Relaxed structures from a DFT study of an O vacancy near the interface of amorphous HfO2 on monolayer WS2

They can include metastable forms and reference structures, such as a clean host or a free molecule. Learned potentials proposed many of the starting structures, and made any amorphous part.

A reaction's end (H10Hf46O95S32W16), relaxed in r2SCAN+rVV10 under constraints:
199
Lattice="12.6808 0 0 0 10.9819 0 0 0 19.6542" pbc="T T T"
S 1.561 1.656 1.497
S 4.705 1.662 1.525
S 7.86 1.651 1.493
S 11.067 1.653 1.496
S 3.14 4.407 1.536
S 6.287 4.391 1.524
S 9.47 4.365 1.506
S 12.648 4.381 1.492
S 1.558 7.136 1.494
S 7.856 7.124 1.494
S 11.054 7.113 1.455
S 4.701 7.162 1.549
S 3.148 9.903 1.508
S 6.286 9.903 1.522
S 9.471 9.9 1.461
S 12.672 9.899 1.454
W 9.464 0.735 3.035
W 9.462 6.217 3.036
W 12.642 6.222 3.043
W 1.552 8.972 3.045
W 7.883 8.966 3.041
W 11.077 8.964 2.995
W 3.124 0.747 3.084
W 6.294 0.74 3.084
W 12.655 0.73 3.054
W 1.548 3.481 3.073
W 4.714 3.483 3.099
W 7.88 3.476 3.068
W 11.06 3.476 3.07
W 3.127 6.234 3.095
W 6.292 6.226 3.087
W 4.716 8.983 3.095
S 9.499 9.858 4.548
S 7.892 1.645 4.63
S 11.039 1.624 4.62
S 1.529 1.657 4.631
S 9.471 4.4 4.627
S 12.634 4.406 4.628
S 1.527 7.15 4.631
S 7.897 7.146 4.62
S 11.04 7.146 4.564
S 3.112 9.889 4.642
S 6.321 9.884 4.646
S 12.647 9.867 4.585
S 4.711 1.651 4.661
S 3.126 4.402 4.662
S 6.309 4.398 4.651
S 4.716 7.149 4.665
H 8.993 10.012 6.73
H 0.979 1.035 6.996
H 11.163 7.348 7.013
H 8.893 3.338 7.199
O 11.7 10.548 7.285
O 2.88 2.443 7.432
H 6.223 5.344 7.43
O 12.051 7.425 7.38
O 8.979 10.714 7.39
O 11.833 2.584 7.527
O 6.686 6.198 7.528
Hf 10.581 1.127 7.596
O 1.44 4.688 7.592
O 3.527 6.413 7.697
O 5.344 3.802 7.839
O 4.231 9.702 7.815
O 8.81 2.722 7.947
O 1.834 9.67 7.952
Hf 3.086 0.494 8.24
O 5.152 0.986 8.227
Hf 1.001 2.78 8.211
Hf 3.509 4.439 8.272
O 10.86 4.979 8.355
Hf 12.587 9.205 8.369
O 7.504 8.834 8.518
Hf 12.675 5.721 8.603
Hf 3.163 8.083 8.601
Hf 6.567 2.498 8.685
Hf 5.924 10.083 8.818
H 1.091 0.985 8.923
O 1.194 7.432 9.093
O 7.431 0.557 9.297
Hf 7.107 6.891 9.278
Hf 9.024 9.939 9.449
O 10.383 0.621 9.486
O 9.022 6.362 9.491
O 10.637 8.74 9.453
O 7.407 4.347 9.608
Hf 9.53 4.33 9.647
O 5.208 7.966 9.557
O 2.755 3.085 9.739
O 0.396 4.117 9.856
O 3.684 5.37 10.205
O 2.999 0.134 10.251
O 0.366 9.721 10.32
O 5.864 2.448 10.536
O 12.13 6.458 10.515
O 10.993 3.091 10.638
O 2.968 8.227 10.741
O 5.665 10.478 10.74
O 8.367 8.45 10.903
O 8.447 2.537 11.038
Hf 10.139 7.263 10.985
O 6.395 6.127 11.148
Hf 0.772 7.923 11.178
Hf 1.1 0.434 11.314
Hf 4.513 6.873 11.282
Hf 7.005 0.958 11.442
Hf 10.205 1.467 11.37
O 10.184 5.251 11.417
O 8.791 10.827 11.36
Hf 2.916 3.905 11.539
Hf 6.769 4.06 11.598
Hf 12.126 4.563 11.642
Hf 3.959 10.095 11.794
O 1.437 5.28 11.992
O 11.967 0.665 12.247
O 1.707 2.195 12.167
O 11.569 8.222 12.165
O 4.846 4.096 12.385
O 5.101 8.521 12.497
O 1.973 10.163 12.501
Hf 8.193 9.203 12.803
O 4.441 0.515 13.03
O 9.219 7.302 13.033
O 1.454 7.802 13.031
O 6.792 2.314 13.072
O 8.121 4.581 13.072
O 3.681 6.427 13.132
O 7.013 10.752 13.183
O 9.73 1.605 13.351
O 12.223 3.495 13.411
O 9.877 9.748 13.581
O 12.126 6.079 13.688
O 2.711 3.93 13.755
Hf 1.71 5.981 14.002
Hf 10.99 7.854 14.106
Hf 11.095 0.277 14.206
Hf 1.241 2.517 14.201
O 5.948 5.868 14.24
Hf 8.454 2.924 14.33
Hf 4.936 7.649 14.342
Hf 7.98 6.198 14.426
O 7.102 8.224 14.409
Hf 1.534 9.348 14.43
Hf 5.802 0.799 14.454
Hf 4.577 4.375 14.501
O 12.18 9.5 14.601
O 1.628 0.444 14.703
O 3.485 9.011 14.874
O 4.701 2.397 15.173
Hf 11.489 4.695 15.203
O 9.919 6.081 15.173
O 12.361 1.675 15.403
O 0.867 4.483 15.369
O 1.292 7.445 15.396
O 10.105 3.184 15.508
O 7.727 4.442 15.547
O 3.376 5.774 15.494
O 7.432 1.688 15.567
O 5.635 10.231 15.707
O 10.094 0.457 15.87
O 9.848 8.63 15.925
O 2.179 2.5 16.159
O 11.913 6.477 16.43
O 5.176 7.722 16.373
O 7.778 6.852 16.507
O 5.208 4.409 16.639
Hf 7.005 8.809 16.605
O 1.57 9.579 16.674
Hf 1.2 0.631 16.76
Hf 3.834 9.421 16.882
Hf 11.138 2.011 17.093
Hf 4.157 2.363 17.141
Hf 10.098 7.03 17.145
O 11.745 4.014 17.201
O 7.999 10.433 17.217
O 3.265 0.44 17.344
Hf 1.145 3.899 17.34
Hf 0.754 7.644 17.275
Hf 7.123 4.991 17.364
Hf 10.179 10.096 17.424
O 11.992 0.038 17.454
Hf 7.668 1.467 17.537
Hf 3.724 5.901 17.473
O 3 7.826 17.832
O 1.551 5.842 17.886
O 5.73 1.492 17.968
O 11.547 8.379 17.971
O 0.46 2.129 18.059
O 3.169 3.909 18.084
O 9.667 1.188 18.249
O 7.764 3.357 18.164
O 5.588 9.309 18.184
O 9.084 5.589 18.263
O 8.906 8.427 18.315
O 5.584 6.026 18.538
H 5.797 10.151 18.614
H 9.461 4.801 18.674
H 5.729 6.852 19.02
H 8.759 8.192 19.238

A reaction's end (H10Hf46O95S32W16), relaxed in r2SCAN+rVV10:
199
Lattice="12.6808 0 0 0 10.9819 0 0 0 19.6542" pbc="T T T"
S 7.626 1.388 1.332
S 1.331 1.391 1.518
S 4.499 1.396 1.538
S 2.914 4.129 1.544
S 6.102 4.126 1.528
S 9.256 4.113 1.527
S 12.421 4.114 1.528
S 1.34 6.866 1.511
S 4.485 6.905 1.53
S 7.673 6.908 1.482
S 10.851 6.858 1.471
S 2.933 9.639 1.509
S 12.469 9.626 1.485
S 6.086 9.672 1.537
S 9.29 9.699 1.527
S 10.825 1.373 1.578
W 10.909 8.682 3.036
W 12.463 0.432 3.083
W 2.9 0.471 3.091
W 6.172 0.548 3.088
W 9.071 0.607 3.078
W 7.674 3.089 3.069
W 1.328 3.215 3.104
W 4.505 3.227 3.093
W 10.841 3.224 3.111
W 2.925 5.963 3.092
W 6.104 6.003 3.062
W 9.243 5.995 3.051
W 12.425 5.957 3.074
W 1.353 8.702 3.064
W 4.497 8.729 3.088
W 7.676 8.729 3.05
S 9.282 9.655 4.548
S 1.311 1.377 4.648
S 4.507 1.392 4.647
S 6.123 4.148 4.616
S 9.223 4.149 4.64
S 1.34 6.875 4.639
S 4.524 6.89 4.641
S 7.682 6.919 4.617
S 10.826 6.878 4.615
S 2.92 9.62 4.65
S 12.458 9.586 4.617
S 6.111 9.652 4.642
S 10.812 1.367 4.681
S 2.934 4.138 4.668
S 12.424 4.145 4.663
S 7.624 1.429 4.824
H 9.061 10.062 6.636
H 11.47 7.362 6.742
H 8.909 3.361 7.099
O 2.3 1.763 7.318
H 6.311 5.408 7.266
O 12.045 10.759 7.336
O 12.221 7.473 7.35
O 9.245 10.643 7.394
Hf 10.718 1.164 7.476
O 6.643 6.271 7.551
O 3.624 6.599 7.62
O 1.618 4.712 7.675
O 5.311 3.81 7.811
O 4.401 9.67 7.771
O 11.971 2.589 7.945
O 8.878 2.862 7.939
O 1.966 9.745 8.004
Hf 3.287 0.394 8.239
O 5.256 1.019 8.17
Hf 3.655 4.761 8.304
Hf 1.171 2.881 8.445
O 11.009 5.045 8.38
Hf 0 9.254 8.363
O 7.624 8.867 8.511
Hf 6.632 2.557 8.609
Hf 0.109 5.824 8.61
Hf 3.274 8.181 8.65
Hf 6.073 10.113 8.784
O 1.307 7.506 9.117
O 7.522 0.614 9.248
Hf 7.166 6.931 9.271
O 10.418 0.711 9.423
O 9.109 6.451 9.448
O 10.77 8.805 9.429
Hf 9.151 9.992 9.409
H 0.733 1.367 9.605
H 11.612 2.914 9.619
O 2.969 3.179 9.592
O 7.429 4.475 9.564
Hf 9.539 4.451 9.567
O 5.317 8.034 9.583
O 0.58 4.26 9.986
O 3.029 0.244 10.232
O 3.726 5.544 10.189
O 0.455 9.802 10.296
O 5.967 2.519 10.477
O 11.126 3.137 10.457
O 12.208 6.567 10.498
O 5.718 10.565 10.685
O 3.074 8.325 10.771
O 8.489 8.532 10.9
O 8.563 2.666 10.98
Hf 10.229 7.328 10.988
O 6.492 6.217 11.166
Hf 0.856 8.031 11.196
Hf 1.125 0.534 11.288
Hf 10.212 1.495 11.334
Hf 4.623 6.984 11.348
O 8.861 10.915 11.332
Hf 7.05 1.021 11.403
O 10.265 5.273 11.362
Hf 2.96 3.987 11.495
Hf 6.836 4.138 11.579
Hf 12.234 4.734 11.719
Hf 4.016 10.204 11.788
O 1.547 5.418 12.01
O 1.802 2.297 12.109
O 12.001 0.765 12.193
O 11.644 8.31 12.151
O 4.888 4.221 12.301
O 5.201 8.649 12.487
O 2.05 10.225 12.475
Hf 8.277 9.273 12.804
O 4.549 0.624 12.992
O 6.866 2.394 13.019
O 8.184 4.651 13.045
O 9.315 7.363 13.016
O 1.51 7.883 13.041
O 3.77 6.568 13.175
O 7.094 10.833 13.151
O 9.782 1.682 13.304
O 12.291 3.544 13.357
O 12.163 6.118 13.592
O 9.962 9.825 13.556
O 2.803 4.016 13.702
Hf 1.824 6.082 14.025
Hf 11.068 7.934 14.123
Hf 11.177 0.371 14.182
Hf 1.333 2.603 14.181
O 6.013 5.974 14.207
Hf 8.504 2.988 14.335
Hf 8.053 6.266 14.406
Hf 5.061 7.799 14.362
O 7.203 8.299 14.398
Hf 1.615 9.444 14.415
Hf 5.894 0.868 14.461
Hf 4.657 4.476 14.499
O 12.258 9.597 14.571
O 1.704 0.549 14.659
O 3.56 9.108 14.867
O 4.779 2.481 15.131
Hf 11.547 4.77 15.173
O 9.979 6.133 15.155
O 0.929 4.566 15.314
O 12.434 1.773 15.363
O 1.378 7.541 15.384
O 10.177 3.258 15.46
O 7.769 4.513 15.511
O 3.42 5.805 15.508
O 7.496 1.752 15.573
O 5.715 10.26 15.66
O 10.174 0.538 15.825
O 9.928 8.689 15.887
O 2.248 2.603 16.119
O 11.973 6.62 16.318
O 5.244 7.783 16.377
O 7.862 6.91 16.483
O 5.28 4.495 16.596
O 1.635 9.677 16.648
Hf 1.27 0.729 16.734
Hf 7.093 8.866 16.657
Hf 3.904 9.516 16.884
Hf 11.202 2.099 17.069
Hf 4.222 2.476 17.11
Hf 10.163 7.1 17.139
O 8.085 10.516 17.132
O 11.809 4.125 17.151
O 3.331 0.535 17.29
Hf 1.213 4.002 17.308
Hf 0.815 7.747 17.264
O 12.068 0.121 17.401
Hf 7.213 5.059 17.36
Hf 10.248 10.183 17.39
Hf 3.801 5.998 17.483
Hf 7.712 1.519 17.598
O 1.592 5.942 17.841
O 3.052 7.918 17.802
O 5.764 1.6 17.927
O 0.516 2.23 18.006
O 3.227 4.02 18.049
O 11.592 8.444 17.951
O 7.883 3.415 18.093
O 9.752 1.236 18.201
O 5.658 9.385 18.16
O 9.15 5.66 18.25
O 8.929 8.511 18.254
O 5.674 6.039 18.514
H 9.503 4.952 18.806
H 5.853 10.103 18.778
H 8.833 8.43 19.213
H 5.816 6.632 19.263

A reaction's end (H10Hf46O95S32W16), relaxed in r2SCAN+rVV10:
199
Lattice="12.6808 0 0 0 10.9819 0 0 0 19.6542" pbc="T T T"
S 7.628 1.446 1.331
S 1.332 1.453 1.514
S 4.501 1.458 1.533
S 2.917 4.191 1.539
S 6.107 4.184 1.528
S 9.257 4.17 1.529
S 12.42 4.172 1.525
S 1.341 6.926 1.504
S 10.851 6.915 1.466
S 4.489 6.966 1.523
S 7.675 6.965 1.477
S 2.935 9.701 1.502
S 6.087 9.735 1.531
S 12.47 9.687 1.477
S 9.29 9.761 1.517
S 10.826 1.435 1.575
W 9.244 6.054 3.048
W 10.91 8.742 3.027
W 7.678 8.789 3.042
W 2.902 0.532 3.085
W 12.463 0.492 3.078
W 6.171 0.608 3.085
W 9.074 0.667 3.075
W 7.677 3.145 3.07
W 1.329 3.277 3.099
W 4.507 3.288 3.09
W 10.842 3.283 3.112
W 2.927 6.025 3.085
W 12.426 6.018 3.068
W 6.105 6.064 3.059
W 1.355 8.763 3.055
W 4.499 8.79 3.081
S 9.284 9.713 4.539
S 1.313 1.439 4.641
S 4.507 1.453 4.643
S 6.124 4.208 4.613
S 9.225 4.209 4.641
S 1.342 6.937 4.632
S 10.828 6.94 4.609
S 4.524 6.953 4.636
S 7.682 6.981 4.613
S 12.46 9.644 4.608
S 2.921 9.682 4.643
S 6.113 9.711 4.635
S 10.815 1.422 4.682
S 2.936 4.2 4.663
S 12.427 4.207 4.66
S 7.625 1.483 4.823
H 9.058 10.057 6.635
H 11.479 7.347 6.739
H 8.91 3.346 7.103
O 2.297 1.737 7.32
H 6.316 5.393 7.256
O 12.043 10.742 7.341
O 12.226 7.454 7.352
O 9.243 10.632 7.396
Hf 10.719 1.151 7.479
O 6.647 6.254 7.548
O 3.626 6.58 7.615
O 1.619 4.691 7.677
O 5.312 3.789 7.808
O 4.401 9.648 7.774
O 8.882 2.845 7.941
O 11.973 2.574 7.951
O 1.967 9.722 8.007
Hf 3.286 0.371 8.242
O 5.256 0.998 8.17
Hf 3.656 4.743 8.3
Hf 1.174 2.86 8.449
O 11.011 5.026 8.387
Hf 0 9.236 8.366
O 7.625 8.849 8.511
Hf 6.632 2.538 8.607
Hf 0.111 5.804 8.613
Hf 3.275 8.158 8.653
Hf 6.073 10.094 8.786
O 1.309 7.485 9.122
O 7.522 0.596 9.25
Hf 7.166 6.912 9.269
O 10.418 0.696 9.425
O 9.109 6.431 9.45
O 10.77 8.787 9.428
Hf 9.152 9.976 9.41
H 0.733 1.345 9.607
H 11.616 2.897 9.624
O 2.974 3.158 9.59
Hf 9.538 4.431 9.571
O 7.429 4.455 9.563
O 5.316 8.012 9.585
O 0.588 4.241 9.992
O 3.029 0.222 10.235
O 3.721 5.528 10.184
O 0.454 9.78 10.299
O 5.967 2.5 10.476
O 11.13 3.119 10.461
O 12.207 6.548 10.498
O 5.718 10.547 10.688
O 3.075 8.304 10.775
O 8.489 8.514 10.9
O 8.565 2.649 10.981
Hf 10.228 7.31 10.989
O 6.493 6.198 11.165
Hf 0.858 8.01 11.199
Hf 1.125 0.513 11.291
Hf 10.214 1.477 11.336
O 8.862 10.898 11.333
Hf 7.051 1.003 11.403
O 10.264 5.255 11.366
Hf 4.623 6.959 11.352
Hf 2.953 3.97 11.492
Hf 6.834 4.119 11.578
Hf 12.233 4.717 11.722
Hf 4.016 10.18 11.789
O 1.545 5.405 12.012
O 1.8 2.278 12.108
O 12.001 0.746 12.197
O 11.643 8.291 12.152
O 4.883 4.21 12.296
O 5.205 8.627 12.486
O 2.05 10.203 12.477
Hf 8.275 9.254 12.804
O 4.544 0.599 12.998
O 6.863 2.377 13.019
O 8.182 4.632 13.045
O 9.314 7.345 13.016
O 1.508 7.864 13.045
O 3.768 6.551 13.179
O 7.093 10.815 13.151
O 9.78 1.663 13.306
O 12.29 3.525 13.358
O 12.161 6.1 13.596
O 9.959 9.805 13.558
O 2.801 3.996 13.7
Hf 1.822 6.063 14.028
Hf 11.066 7.916 14.123
Hf 11.175 0.352 14.185
Hf 1.332 2.584 14.181
O 6.012 5.955 14.206
Hf 8.503 2.97 14.335
Hf 8.052 6.247 14.407
Hf 5.061 7.781 14.363
O 7.203 8.28 14.399
Hf 1.614 9.424 14.418
Hf 5.891 0.848 14.461
Hf 4.655 4.458 14.498
O 12.256 9.578 14.572
O 1.702 0.529 14.66
O 3.558 9.088 14.869
O 4.779 2.463 15.13
Hf 11.545 4.751 15.176
O 9.979 6.117 15.156
O 0.928 4.546 15.316
O 12.433 1.754 15.364
O 1.375 7.521 15.388
O 10.175 3.239 15.461
O 7.769 4.496 15.512
O 3.416 5.783 15.51
O 7.495 1.733 15.572
O 5.714 10.24 15.661
O 10.172 0.519 15.829
O 9.928 8.671 15.89
O 2.247 2.583 16.119
O 11.973 6.596 16.327
O 5.242 7.763 16.377
O 7.861 6.892 16.484
O 5.279 4.476 16.596
Hf 1.269 0.709 16.735
Hf 7.092 8.847 16.658
O 1.634 9.657 16.651
Hf 3.904 9.495 16.887
Hf 11.202 2.079 17.071
Hf 4.221 2.455 17.11
Hf 10.162 7.082 17.141
O 8.083 10.497 17.135
O 11.809 4.103 17.153
O 3.331 0.516 17.291
Hf 1.212 3.981 17.309
Hf 0.815 7.726 17.268
O 12.067 0.102 17.402
Hf 7.21 5.041 17.36
Hf 10.247 10.165 17.396
Hf 3.799 5.976 17.484
Hf 7.712 1.501 17.596
O 1.593 5.921 17.846
O 3.051 7.898 17.804
O 5.765 1.581 17.925
O 0.516 2.21 18.007
O 11.593 8.427 17.953
O 7.883 3.398 18.091
O 3.226 3.997 18.05
O 9.751 1.216 18.204
O 5.658 9.359 18.163
O 9.146 5.645 18.253
O 8.93 8.493 18.258
O 5.67 6.021 18.516
H 9.498 4.939 18.812
H 5.854 10.069 18.79
H 8.825 8.392 19.214
H 5.809 6.62 19.262

A reaction's end (H10Hf46O95S32W16), relaxed in HSE06+D3(BJ) under constraints:
199
Lattice="12.6808 0 0 0 10.9819 0 0 0 19.6542" pbc="T T T"
S 1.299 1.379 1.543
S 4.455 1.383 1.548
S 7.626 1.379 1.53
S 6.039 4.121 1.534
S 9.229 4.11 1.532
S 12.404 4.114 1.536
S 1.306 6.864 1.529
S 7.625 6.869 1.515
S 10.815 6.856 1.506
S 2.89 9.627 1.532
S 6.041 9.627 1.548
S 9.223 9.639 1.537
S 12.41 9.629 1.507
S 10.817 1.386 1.554
S 2.876 4.119 1.561
S 4.449 6.879 1.555
W 10.827 8.694 3.046
W 2.873 0.466 3.099
W 6.046 0.467 3.096
W 9.214 0.476 3.084
W 12.401 0.457 3.091
W 1.295 3.204 3.108
W 4.465 3.211 3.1
W 7.632 3.211 3.075
W 10.814 3.22 3.095
W 2.88 5.953 3.1
W 6.05 5.957 3.081
W 9.216 5.956 3.058
W 12.398 5.951 3.074
W 1.301 8.698 3.069
W 4.465 8.706 3.096
W 7.628 8.695 3.069
S 7.63 1.389 4.638
S 10.797 1.381 4.638
S 6.058 4.132 4.635
S 9.214 4.139 4.627
S 12.394 4.139 4.646
S 1.295 6.873 4.633
S 4.473 6.871 4.643
S 7.641 6.873 4.619
S 10.794 6.868 4.595
S 2.873 9.607 4.637
S 6.061 9.612 4.644
S 9.233 9.589 4.582
S 12.399 9.595 4.605
S 1.284 1.369 4.652
S 4.46 1.379 4.651
S 2.885 4.125 4.658
H 9.056 10.076 6.696
H 11.209 7.619 6.913
H 8.898 3.413 7.092
O 11.915 10.78 7.248
O 12.105 7.681 7.251
H 6.196 5.422 7.429
O 9.134 10.755 7.369
O 2.197 1.909 7.509
O 6.694 6.243 7.537
Hf 10.664 1.24 7.572
O 11.96 2.656 7.568
O 1.536 4.684 7.652
O 3.568 6.554 7.702
O 4.393 9.707 7.716
O 8.853 2.842 7.872
O 5.218 3.829 7.888
O 1.95 9.848 7.909
O 5.261 1.053 8.113
Hf 3.275 0.48 8.189
O 10.93 5.171 8.206
Hf 3.488 4.69 8.396
Hf 0.055 5.953 8.438
Hf 12.666 9.387 8.365
O 7.598 8.903 8.502
Hf 3.238 8.232 8.581
Hf 6.597 2.61 8.669
Hf 0.876 2.889 8.701
Hf 6.039 10.142 8.78
O 1.255 7.631 8.985
O 7.478 0.644 9.269
Hf 7.169 6.957 9.269
O 10.382 0.727 9.447
O 9.096 6.499 9.45
O 10.738 8.882 9.4
Hf 9.108 10.031 9.435
Hf 9.632 4.497 9.521
O 5.298 8.051 9.541
H 0.212 1.204 9.577
O 7.484 4.439 9.572
O 2.784 3.196 9.737
O 0.417 4.558 9.78
O 2.98 0.294 10.17
O 3.74 5.46 10.273
O 0.454 9.862 10.296
O 12.207 6.692 10.411
O 5.916 2.539 10.511
O 10.988 3.22 10.475
O 3.043 8.334 10.676
O 5.665 10.579 10.667
O 8.48 8.555 10.894
O 8.463 2.605 11.043
H 0.511 2.846 11.021
Hf 10.265 7.363 10.953
O 6.45 6.209 11.126
Hf 0.84 8.097 11.15
Hf 1.097 0.674 11.256
Hf 10.248 1.603 11.316
O 10.305 5.359 11.328
Hf 4.582 7.003 11.283
O 8.859 10.936 11.343
Hf 7.045 1.024 11.424
Hf 3.035 3.884 11.636
Hf 6.868 4.133 11.588
Hf 12.247 4.603 11.624
Hf 3.956 10.244 11.764
O 1.543 5.233 12.022
O 12.003 0.768 12.223
O 11.655 8.335 12.159
O 2.158 2.088 12.395
O 4.956 4.153 12.415
O 1.993 10.23 12.434
O 5.09 8.657 12.482
Hf 8.31 9.3 12.79
O 4.588 0.615 12.97
O 9.325 7.394 13.023
O 1.545 7.842 12.979
O 6.881 2.387 13.064
O 8.208 4.668 13.056
O 3.787 6.509 13.128
O 7.096 10.821 13.152
O 9.817 1.719 13.313
O 12.364 3.529 13.412
O 9.974 9.841 13.58
O 12.211 6.131 13.653
O 2.833 4.044 13.811
Hf 1.806 6.048 13.988
Hf 11.094 7.939 14.088
Hf 11.185 0.382 14.164
Hf 1.394 2.562 14.237
O 6.047 5.978 14.238
Hf 8.547 3.008 14.314
Hf 5.02 7.755 14.323
Hf 5.899 0.891 14.429
Hf 8.082 6.291 14.415
O 7.191 8.313 14.377
Hf 1.618 9.427 14.37
Hf 4.694 4.478 14.527
O 12.277 9.603 14.56
O 1.75 0.488 14.742
O 3.555 9.084 14.871
O 4.798 2.473 15.187
Hf 11.601 4.758 15.172
O 10.021 6.153 15.158
O 12.474 1.714 15.4
O 0.972 4.559 15.376
O 1.352 7.531 15.352
O 7.529 1.767 15.549
O 10.207 3.257 15.476
O 7.817 4.533 15.53
O 3.481 5.879 15.501
O 5.72 10.31 15.666
O 10.197 0.534 15.847
O 9.995 8.691 15.901
O 2.275 2.555 16.181
O 12.013 6.517 16.424
O 5.26 7.823 16.358
O 7.874 6.951 16.493
O 5.305 4.499 16.64
Hf 7.063 8.905 16.572
O 1.659 9.633 16.683
Hf 1.288 0.676 16.771
Hf 3.898 9.483 16.87
Hf 11.237 2.072 17.07
Hf 4.247 2.415 17.147
Hf 10.211 7.093 17.13
O 11.84 4.064 17.179
Hf 0.851 7.7 17.247
O 8.095 10.496 17.193
Hf 1.231 3.964 17.337
O 3.351 0.503 17.361
Hf 7.225 5.077 17.35
Hf 10.278 10.161 17.377
O 12.074 0.104 17.469
Hf 7.762 1.538 17.518
Hf 3.815 5.965 17.476
O 3.088 7.886 17.83
O 1.652 5.901 17.883
O 5.826 1.548 17.969
O 11.666 8.419 17.956
O 0.549 2.193 18.056
O 7.832 3.429 18.142
O 3.269 3.976 18.077
O 9.747 1.269 18.22
O 5.665 9.44 18.151
O 9.184 5.651 18.253
O 9.056 8.502 18.305
O 5.69 6.103 18.536
H 5.849 10.314 18.515
H 9.552 4.853 18.638
H 5.851 6.913 19.025
H 8.975 8.353 19.247

A reaction's end (H10Hf46O95S32W16), relaxed in HSE06+D3(BJ):
199
Lattice="12.6808 0 0 0 10.9819 0 0 0 19.6542" pbc="T T T"
S 1.301 1.334 1.549
S 7.628 1.334 1.529
S 6.039 4.076 1.535
S 9.232 4.067 1.532
S 12.408 4.069 1.539
S 1.308 6.819 1.531
S 7.627 6.825 1.519
S 10.818 6.813 1.51
S 2.893 9.582 1.537
S 9.225 9.59 1.545
S 12.412 9.583 1.514
S 4.456 1.337 1.55
S 10.82 1.339 1.557
S 2.877 4.072 1.564
S 4.45 6.834 1.559
S 6.043 9.579 1.55
W 2.877 0.42 3.105
W 6.048 0.422 3.095
W 9.215 0.43 3.086
W 12.404 0.41 3.096
W 1.298 3.158 3.114
W 4.467 3.165 3.104
W 7.634 3.167 3.075
W 10.817 3.176 3.095
W 2.881 5.908 3.102
W 6.051 5.911 3.083
W 9.218 5.911 3.06
W 12.401 5.907 3.078
W 10.829 8.649 3.053
W 1.305 8.652 3.072
W 4.468 8.661 3.1
W 7.629 8.65 3.075
S 7.63 1.345 4.638
S 10.797 1.337 4.636
S 6.061 4.087 4.636
S 9.216 4.094 4.627
S 12.395 4.095 4.649
S 1.298 6.827 4.637
S 4.475 6.825 4.645
S 7.643 6.826 4.622
S 10.797 6.822 4.6
S 9.233 9.546 4.588
S 12.404 9.545 4.611
S 2.876 9.561 4.642
S 6.061 9.569 4.648
S 1.287 1.322 4.657
S 4.466 1.333 4.655
S 2.888 4.082 4.662
H 9.043 10.069 6.702
H 11.236 7.371 6.955
H 8.933 3.438 7.153
O 11.865 10.71 7.247
O 2.473 2.097 7.325
O 12.112 7.492 7.33
H 6.235 5.43 7.447
O 9.123 10.76 7.362
O 12.059 2.541 7.489
O 6.697 6.276 7.545
Hf 10.658 1.227 7.551
O 1.534 4.692 7.72
O 3.565 6.549 7.707
O 4.335 9.76 7.784
O 8.876 2.817 7.893
O 5.282 3.858 7.859
O 1.907 9.796 7.879
Hf 3.163 0.521 8.238
O 5.21 1.077 8.221
Hf 12.631 9.291 8.31
Hf 3.53 4.662 8.356
O 10.978 5.035 8.384
O 7.56 8.949 8.523
Hf 0.996 2.821 8.56
Hf 0.081 5.84 8.628
Hf 3.222 8.228 8.597
Hf 6.599 2.602 8.675
Hf 5.981 10.182 8.854
H 1.353 0.923 9.059
O 1.245 7.597 9.059
O 7.492 0.651 9.272
Hf 7.177 6.996 9.269
O 10.415 0.756 9.438
O 10.713 8.864 9.384
Hf 9.093 10.062 9.426
O 9.095 6.483 9.456
O 7.468 4.441 9.585
O 5.278 8.067 9.557
O 2.86 3.143 9.711
Hf 9.597 4.46 9.672
O 0.49 4.343 9.957
H 0.098 1.947 10.117
O 3.722 5.467 10.238
O 0.398 9.888 10.218
O 3.129 0.209 10.266
O 5.95 2.542 10.53
O 12.237 6.639 10.523
O 11.018 3.307 10.707
O 3.038 8.324 10.707
O 5.736 10.588 10.772
O 8.466 8.574 10.891
O 8.536 2.643 11.011
Hf 10.234 7.412 10.951
Hf 1.179 0.64 11.066
O 6.452 6.223 11.115
Hf 0.848 8.158 11.171
Hf 10.368 1.586 11.336
Hf 4.584 7 11.279
O 8.905 10.944 11.343
Hf 7.128 1.063 11.422
O 10.245 5.445 11.408
Hf 3.005 3.954 11.582
Hf 6.852 4.151 11.589
Hf 12.187 4.751 11.724
Hf 3.994 10.221 11.846
O 1.537 5.296 12.061
O 11.638 8.381 12.146
O 12.068 0.758 12.248
O 1.87 2.256 12.174
O 4.937 4.183 12.383
O 1.962 10.217 12.401
O 5.146 8.619 12.489
Hf 8.293 9.32 12.794
O 9.301 7.428 13.028
O 1.529 7.858 12.994
O 4.489 0.623 13.079
O 6.886 2.411 13.054
O 8.202 4.681 13.058
O 3.777 6.514 13.127
O 7.096 10.857 13.155
O 9.825 1.713 13.306
O 12.311 3.578 13.411
O 12.176 6.158 13.636
O 9.96 9.857 13.587
O 2.838 3.994 13.77
Hf 1.823 6.07 13.998
Hf 11.206 0.384 14.15
Hf 11.07 7.97 14.085
Hf 1.344 2.584 14.172
O 6.045 5.974 14.225
Hf 8.558 3.02 14.305
Hf 5.022 7.744 14.331
Hf 5.9 0.903 14.435
Hf 8.076 6.302 14.417
O 7.183 8.328 14.394
Hf 1.61 9.454 14.354
Hf 4.686 4.474 14.505
O 12.271 9.605 14.572
O 1.732 0.528 14.681
O 3.556 9.098 14.834
O 4.824 2.502 15.187
Hf 11.586 4.786 15.187
O 10.014 6.18 15.16
O 0.965 4.574 15.34
O 12.469 1.752 15.382
O 1.353 7.55 15.352
O 7.538 1.788 15.546
O 10.205 3.28 15.481
O 7.826 4.545 15.53
O 3.476 5.873 15.484
O 5.715 10.321 15.669
O 10.21 0.556 15.84
O 9.988 8.708 15.899
O 2.279 2.58 16.135
O 12.011 6.536 16.428
O 5.247 7.827 16.362
O 7.865 6.964 16.498
O 5.306 4.527 16.63
Hf 7.061 8.919 16.582
O 1.666 9.668 16.648
Hf 1.295 0.713 16.733
Hf 3.894 9.508 16.846
Hf 11.241 2.09 17.063
Hf 4.248 2.438 17.134
Hf 10.209 7.118 17.134
O 11.852 4.082 17.173
Hf 0.855 7.727 17.239
O 8.095 10.515 17.177
O 3.352 0.529 17.329
Hf 1.245 3.981 17.306
Hf 7.225 5.087 17.348
O 12.088 0.131 17.449
Hf 10.284 10.187 17.364
Hf 7.765 1.556 17.513
Hf 3.82 5.99 17.465
O 3.078 7.914 17.813
O 1.659 5.921 17.855
O 11.665 8.45 17.948
O 5.825 1.567 17.956
O 0.569 2.213 18.033
O 7.835 3.442 18.145
O 3.269 3.996 18.061
O 5.65 9.469 18.144
O 9.753 1.281 18.214
O 9.187 5.666 18.248
O 9.048 8.527 18.297
O 5.686 6.107 18.537
H 5.828 10.352 18.493
H 9.555 4.872 18.641
H 5.85 6.894 19.061
H 8.968 8.405 19.243
